[B3LYP-D4/C-PCM with no outer waters] [RuF₂(OH)₂(H₂O)₂]⁻ in aqueous solution, octahedral, S = 1/2: bond length from Ru to F = 2.014 Å, bond length from Ru to hydroxide = 2.017 Å, bond length from Ru to water = 2.124 Å